Mg2Pb4TeSSe4 (C2/m); PET-MAD-S 1.6 (machine-learned potential); formation energy: -0.9 eV/atom
In3AlN3Sb (R3m); r²SCAN; computed band gap: 0.0 eV
CdSnS2 (C2/m), -2.4% biaxial strain in the (001) plane; GGA-PBEsol; volume: 21 Å³/atom
LaPdP (P63/mmc); GGA-PBEsol; lattice constant a: 4.226 Å; lattice constant c: 7.917 Å; density: 7.495 g/cm³; mean distance to the nearest neighbour: 2.674 Å; vs measured: a = 4.269, c = 7.909 Å (Ni2In type)